Calculated properties

Cu2MgSiSe2S2 (C2), (001) surface, ending in half a plane of Mg over Se, from the bulk band edges; hybrid DFT (HSE06); ionization potential 5.67 eV
lithium titanium oxide (Li<sub>2</sub>Ti<sub>6</sub>O<sub>13</sub>) (C2/m, no. 12), Li on the Ti site (Li<sub>Ti</sub>), 4i, frac. coords. 0.23 0 0.77, growth conditions minimizing the defect's E<sub>form</sub>; r²SCAN with HSE06 band edges; midgap formation energy 2.09 eV
Ba2MgC6O6N6 (R-3), N vacancy; r²SCAN with HSE06 band edges (remark: further charges may be stable); ε(+1/0) − E<sub>v</sub> 3.02 eV; E<sub>c</sub> − ε(+1/0) 2.68 eV; ε(0/−1) − E<sub>v</sub> 4.09 eV; E<sub>c</sub> − ε(0/−1) 1.61 eV
bixbyite Y<sub>2</sub>O<sub>3</sub>, pair made of Ge substituting for Y and F substituting for O (Ge<sub>Y</sub>–F<sub>O</sub>); hybrid DFT (HSE06) (remark: some electrons of F_O–Ge_Y(-4) may be the host's own; the host may rearrange around F_O–Ge_Y(-4); shallow levels aren't counted); minimum stable charge -4 e
magnesium zinc oxide (Mg<sub>2</sub>ZnO<sub>3</sub>) (Cmc2<sub>1</sub>, no. 36), Al substituting for Zn (Al<sub>Zn</sub>); hybrid DFT (HSE06); ε(+1/0) − E<sub>v</sub> 4.19 eV; E<sub>c</sub> − ε(+1/0) 0.11 eV
Ruddlesden-Popper Ba<sub>2</sub>SnO<sub>4</sub>, Sn on the Ba site (Sn<sub>Ba</sub>), Δμ at the growth limit of lowest defect ΔH<sub>f</sub>; r²SCAN with HSE06 band edges; midgap formation energy 1.82 eV
GeS<sub>2</sub> (P4<sub>2</sub>/nmc, no. 137), Cl substituting for S (Cl<sub>S</sub>); r²SCAN+rVV10 with HSE06 band edges; ε(+1/0) − E<sub>v</sub> 1.33 eV; E<sub>c</sub> − ε(+1/0) 0.93 eV; ε(0/−1) − E<sub>v</sub> 1.62 eV; E<sub>c</sub> − ε(0/−1) 0.64 eV
indium aluminum antimonide (In<sub>3</sub>AlSb<sub>4</sub>) (I-42m, no. 121), Sb on the Al site (Sb<sub>Al</sub>), Δμ at the growth limit of lowest defect ΔH<sub>f</sub>; r²SCAN+rVV10 with HSE06 band edges; E<sub>form</sub> at the VBM (q = +2) 0.52 eV; E<sub>form</sub> at the VBM (q = +1) 0.85 eV; E<sub>form</sub> at the VBM (q = 0) 1.52 eV; E<sub>form</sub> at the VBM (q = -1) 2.80 eV; E<sub>form</sub> at the VBM (q = -2) 4.10 eV
Hf3GeO8 (P-43m), Al on Ge's site; r²SCAN with HSE06 band edges; zero-phonon line energy E<sub>ZPL</sub> for capture of an electron by the defect with charge 0 5.10 eV; Franck–Condon shift for electron capture at charge 0 1.16 eV; average phonon energy for electron capture in charge state 0 50 meV; lower bound on the Huang–Rhys factor S for electron capture in charge state 0 23.3; classical electron capture barrier ΔE<sub>b</sub> (initial charge 0) 3.36 eV; luminescence peak if a centre of charge 0 captures an electron radiatively 3.94 eV
LaC<sub>6</sub>N<sub>9</sub> (Cmcm, no. 63), (001) surface plane, N-terminated, with 2 C beneath; DFT (r2SCAN); height of occupied surface states above the valence-band maximum (VBM) 0.21 eV; isotropic surface stress f (tensile positive) 0.3 N/m
PrCo2B2C (I4/mmm), (101) surface, ending in half a plane of Pr over Co; DFT (r2SCAN); γ<sub>surf</sub> 1.88 J m⁻²
strontium copper oxide (SrCu<sub>2</sub>O<sub>4</sub>) (I4<sub>1</sub>/a, no. 88), H at an interstitial site (H<sub>i</sub>); r²SCAN with HSE06 band edges; no. of unpaired electrons for defect charge +1 0.00; no. of unpaired electrons for defect charge 0 1
scandium selenide (Sc<sub>2</sub>Se<sub>3</sub>) (Fddd, no. 70), (001) surface plane, ScSe<sub>2</sub>-terminated, with Sc<sub>2</sub>Se<sub>2</sub> beneath, from the bulk band edges; hybrid DFT (HSE06); EA 4.10 eV
MgSO4·H2O (C2/c), Cu on Mg's site; hybrid DFT (HSE06); ε(+1/0) − E<sub>v</sub> 0.32 eV; E<sub>c</sub> − ε(+1/0) 7.35 eV; ε(0/−1) − E<sub>v</sub> 4.38 eV; E<sub>c</sub> − ε(0/−1) 3.29 eV
Sc<sub>4</sub>SeS<sub>5</sub> (C2/m, no. 12), vacancy on the Sc sublattice (V<sub>Sc</sub>), 4i, frac. coords. 0.49 0 0.73, growth conditions minimizing the defect's E<sub>form</sub>; r²SCAN with HSE06 band edges (remark: further charges may be stable); E<sub>form</sub> at the VBM (q = +1) 1.07 eV; E<sub>form</sub> at the VBM (q = -1) 2.50 eV; E<sub>form</sub> at the VBM (q = -2) 3.12 eV; E<sub>form</sub> at the VBM (q = -3) 3.93 eV
nickel niobium sulfide (NiNb<sub>4</sub>S<sub>8</sub>) (P6<sub>3</sub>/mmc, no. 194); DFT (r2SCAN); formation energy per atom -1.20 eV per atom